Calculated properties

The (10-10) facet of jeremejevite Al6(BO3)5F3 (a half layer of F termination above 2 O, from the bulk band edges) was studied in HSE06, where its electron affinity equals 1.57 eV. Within HSE06, a vacancy on the Si sublattice in Ag2BeSiSe4 in I-4 is found to have a transition level above valence band (+2/+1) of 0.69 eV, a transition level below conduction band (+2/+1) of 1.75 eV, a transition level above valence band (+1/0) of 0.70 eV, a transition level below conduction band (+1/0) of 1.74 eV, a transition level above valence band (-3/-4) of 2.37 eV and a transition level below conduction band (-3/-4) of 0.07 eV. Within r2SCAN+rVV10 with HSE06 band edges, an As substitutional on Se in rock salt barium selenide in Fm-3m is found to have a unpaired electrons (charge +3) of 0.00, a unpaired electrons (charge +1) of 2, a unpaired electrons (charge 0) of 1 and a unpaired electrons (charge -1) of 0.00. Within r2SCAN, the (001) facet of alpha-Ga4GeO8 (O termination above Ga) is found to have a filled surface states above valence top of 1.28 eV, an empty surface states below conduction bottom of 0.18 eV and a tensile surface stress averaged over directions of 2.5 N/m. Within HSE06, the (21-34) facet of In6TeO12 in R-3 (O termination above In6TeO10, from the bulk band edges) is found to have an electron affinity of 4.72 eV. O vacancy in AgZr2(PO4)3 in R-3c (site 36f at 0.02 0.2 0.2) was studied in HSE06 (remark: further charges may be stable), where its transition level above valence band (+2/0) equals 2.49 eV, its transition level below conduction band (+2/0) equals 3.32 eV, its transition level above valence band (0/-1) equals 4.72 eV and its transition level below conduction band (0/-1) equals 1.10 eV. A Rh self-interstitial in zinc rhodium oxide (ZnRh2O4) in Fd-3m was studied in r2SCAN with HSE06 band edges (remark: further charges may be stable), where its unpaired electrons (charge +3) equals 0.00, its unpaired electrons (charge +2) equals 1 and its unpaired electrons (charge 0) equals 1. Interstitial H in Hf3Ni4Bi4 in I-42m (in the growth that favours it most) was studied in r2SCAN with HSE06 band edges, where its formation energy with Fermi level at valence band top (charge +1) equals 0.84 eV, its formation energy with Fermi level at valence band top (charge 0) equals 1.39 eV and its formation energy with Fermi level at valence band top (charge -1) equals 2.37 eV. The (011) facet of lutetium pyrosilicate (Lu2Si2O7) in P21/c (O termination above Lu, O and O) was studied in r2SCAN, where its surface energy equals 1.36 J/m². The (100) surface of Rb2HgSnTe4 in I-42m (ending in 2 Te over Rb2HgSn, from the bulk band edges) was studied in r2SCAN+rVV10, where its electron affinity equals 4.60 eV. Antisite Be on the Si sublattice in Ag2BeSiS4 in I-4 (Δμ at the growth limit of lowest defect ΔH_f) was studied in r2SCAN with HSE06 band edges (remark: further charges may be stable), where its formation energy with Fermi level at valence band top (charge 0) equals 2.02 eV, its formation energy with Fermi level at valence band top (charge -1) equals 2.52 eV and its formation energy with Fermi level at valence band top (charge -2) equals 3.84 eV. The (110) facet of Tl2HgSnSe4 in I-42m (a half layer of Tl termination above Se) was studied in r2SCAN+rVV10, where its surface energy equals 0.31 J/m². Within DD-RSH-CAM, interstitial H in orthorhombic Y2TiO5 in Pnma is found to have a transition level above valence band (+1/-1) of 4.77 eV and a transition level below conduction band (+1/-1) of 2.14 eV. Interstitial H in Ag2Zn3F8 in C2/m was studied in r2SCAN with HSE06 band edges, where its transition level above valence band (+1/-1) equals 2.90 eV and its transition level below conduction band (+1/-1) equals 0.69 eV. Within r2SCAN with HSE06 band edges, antisite Zn on the Sn sublattice in chalcopyrite zinc tin nitride in I-42d (chemical potentials set by the host's decomposition products) is found to have a formation energy with Fermi level at valence band top (charge -2) of 4.59 eV. Within HSE06, C on O's site next to F on O's site in monoclinic HfO2 in P21/c is found to have a binding energy (positive if they attract) (Fermi level at mid-gap) of 0.33 eV, a binding energy (positive if they attract) (Fermi level at the conduction band's bottom) of 0.55 eV and a binding energy (positive if they attract) (between neutral defects) of 2.99 eV. Within r2SCAN, the (100) surface of Ta2NbO7F in Cmmm (ending in 2 O over Ta2NbO3F) is found to have an outer atoms move out from slab middle (O) of -0.03 Å. Within HSE06, the (111) facet of AlCr5Se8 in F-43m (a half layer of Cr termination above Cr and 4 Se, from the bulk band edges) is found to have an electron affinity of 4.35 eV. Within HSE06, a vacancy on the Ge sublattice in Ge(SeO3)2 in P21/c is found to have a transition level above valence band (+2/+1) of 0.90 eV, a transition level below conduction band (+2/+1) of 4.93 eV, a transition level above valence band (+1/0) of 1.31 eV, a transition level below conduction band (+1/0) of 4.52 eV, a transition level above valence band (0/-2) of 2.59 eV and a transition level below conduction band (0/-2) of 3.24 eV. Within r2SCAN+rVV10, MnTeS4 in P2/m is found to have an exfoliation energy of 18.6 meV/Å², an exfoliation energy of 70 meV/atom and a layer ionisation energy of 5.45 eV. Within r2SCAN on a learned potential's paths, Pd_i migration in YPd2Si in Pnma (path: the easiest) is found to have a migration barrier of 0.30 eV. A N substitutional on S in hexagonal gallium(III) sulfide (site 6a: 0.0 0.35 0.87) was studied in r2SCAN with HSE06 band edges (remark: further charges may be stable), where its zero phonon line (electron capture at charge 0) equals 2.30 eV, its relaxation energy (electron capture at charge 0) equals 0.58 eV, its mean phonon energy (electron capture at charge 0) equals 32 meV, its lower bound on the Huang Rhys factor (electron capture at charge 0) equals 18.1, its classical barrier to nonradiative capture (electron capture at charge 0) equals 1.29 eV and its emission peak if radiative (electron capture at charge 0) equals 1.72 eV. Within r2SCAN, the dilute limit of Y doping in Mn3Sn2 in Pnma (remark: it replaces Mn; with a chemical potential of -0.1 eV for the replaced atom) is found to have a heat of solution from its element of -0.07 eV. Within r2SCAN with HSE06 band edges, Eu on Sr's site in SrTiO3 in R-3c (remark: By its imaginary polar vibration the perfect crystal would distort at 0 K, and these numbers are for the undistorted form) is found to have a zero phonon line (hole capture at charge 0) of 2.21 eV, a relaxation energy (hole capture at charge 0) of 0.55 eV, a mean phonon energy (hole capture at charge 0) of 59 meV, a lower bound on the Huang Rhys factor (hole capture at charge 0) of 9.4, a classical barrier to nonradiative capture (hole capture at charge 0) of 1.24 eV and an emission peak if radiative (hole capture at charge 0) of 1.65 eV. Mg on Na's site in Na2Ba2UO2S4 in P-1 (in the growth that favours it most) was studied in r2SCAN with HSE06 band edges (remark: further charges may be stable), where its formation energy with Fermi level in mid gap equals 0.66 eV. Within r2SCAN, the (100) facet of CoV2S4 in C2/m (S termination above S and V) is found to have a work function of 6.15 eV. Within r2SCAN+rVV10 with HSE06 band edges, a C substitutional on O in Te2O3F2 in P-1 (2i site, fractional coordinates 0.01, 0.87, 0.7, growth regime where this defect forms most readily) (remark: further charges may be stable) is found to have a formation energy with Fermi level at valence band top (charge -2) of 10.07 eV. The (111) facet of B2 HfRh (a half layer of Rh termination above Hf) was studied in r2SCAN, where its tensile surface stress averaged over directions equals 2.4 N/m. Within r2SCAN, the (001) facet of infinite-layer CaCuO2 (a half layer of CuO2 termination above Ca) is found to have a surface energy of 1.37 J/m². The (2-1-16) facet of silicon oxide phosphate (Si5O(PO4)6) in R-3 (O (out of 3 O) termination above 2 O, SiO, 2 O (out of 3 O) and O) was studied in r2SCAN, where its filled surface states above valence top equals 2.19 eV, its empty surface states below conduction bottom equals 0.23 eV and its tensile surface stress averaged over directions equals 1.5 N/m. C on Si's site in α-Si3N4 in P31c (site 6c at 0.08 0.51 0, in the growth that favours it most) was studied in r2SCAN with HSE06 band edges, where its formation energy with Fermi level in mid gap equals 4.24 eV. The (110) surface of Mn2VGe in Fm-3m (ending in Mn2VGe over Mn2VGe) was studied in r2SCAN, where its work function equals 4.42 eV.